Simulation summary

MnCoNiTl in F-43m, on the lattice of MnCoNiSn by PET-OMat-S (machine-learned potential) (remark: without LO-TO splitting) -> highest Γ-point phonon frequency 226 cm-1
monoclinic Tl₂CaI₄ in C2/m, no. 12 by PBEsol (remark: without LO-TO splitting) -> highest Γ-point phonon frequency 179 cm-1